Calculated properties

When CdZn<sub>3</sub>SeTe<sub>3</sub> (P4/mmm) is calculated with PET-OMat-S (machine-learned potential), the ΔH<sub>f</sub> is -0.22 eV atom⁻¹. Experimentally, Mo2C (Pbcn) has a formation enthalpy of -52.3 kJ/mol (orthorhombic, 298 K). We ran MACE-MPA-0 (machine-learned potential) on orthorhombic dimolybdenum carbide and found that its ΔH<sub>f</sub> is -0.16 eV atom⁻¹. We ran r2SCAN+D3(BJ)-ATM on SnGeSi<sub>2</sub>O<sub>8</sub> (Pm) and found that its ΔH<sub>f</sub> is -2.30 eV atom⁻¹. We ran TPSS on KBiAlTaO<sub>6</sub> (P4mm) (remark: doubtful: it includes the strain energy of another functional's geometry) and found that its ΔH<sub>f</sub> is -2.41 eV atom⁻¹. We ran rev-vdW-DF2 on WMoS<sub>3</sub>Se (P3m1) and found that its ΔH<sub>f</sub> is -0.91 eV atom⁻¹. We ran DFT-LDA on ScB<sub>2</sub>N<sub>3</sub> (P6<sub>3</sub>/mcm) (remark: doubtful: it includes the strain energy of another functional's geometry) and found that its ΔH<sub>f</sub> is -1.21 eV atom⁻¹. In the lab, KO3Cl (monoclinic, P21/m) shows a formation enthalpy of -93.5 kcal/mol, or -0.8109 eV/atom (298 K). We ran GGA-PBE on KO3Cl (Pnma) (remark: doubtful: it includes the strain energy of another functional's geometry) and found that its ΔH<sub>f</sub> is -0.69 eV atom⁻¹. When EuNi2GeSb (P4/nmm) is calculated with PBE+U, the ΔH<sub>f</sub> is -0.48 eV atom⁻¹. We ran GGA-PBEsol on Nb<sub>3</sub>VC<sub>4</sub> (Pm-3m) (remark: doubtful) and found that its ΔH<sub>f</sub> is -0.56 eV atom⁻¹. We ran PBE+U on GeVFeO<sub>4</sub> (P2<sub>1</sub>2<sub>1</sub>2<sub>1</sub>) and found that its ΔH<sub>f</sub> is -1.99 eV atom⁻¹. When Sc<sub>2</sub>AlN<sub>3</sub> (C2/m) (C2/m chemical order, 44% hetero-pairs) is calculated with GGA-PBE (remark: doubtful: it includes the strain energy of another functional's geometry), the ΔH<sub>f</sub> is -1.59 eV atom⁻¹. When LiYZn<sub>4</sub>Ge<sub>4</sub> (P4mm) is calculated with optB88-vdW, the ΔH<sub>f</sub> is -0.19 eV atom⁻¹. We ran MACE-MPA-0 (machine-learned potential) on PdCo<sub>2</sub>Pt<sub>3</sub>Ni<sub>2</sub> (P4mm) and found that its ΔH<sub>f</sub> is -0.06 eV atom⁻¹. When Zn2SSe (Cm) is calculated with SevenNet-0 (machine-learned potential), the ΔH<sub>f</sub> is -0.75 eV atom⁻¹. When MnCd (Pm-3m) is calculated with RPBE (remark: not the ground state), the ΔH<sub>f</sub> is 0.23 eV atom⁻¹. When ZrMoTe4 (P-6m2) is calculated with GGA-PBE (remark: doubtful: it includes the strain energy of another functional's geometry), the ΔH<sub>f</sub> is -0.46 eV atom⁻¹.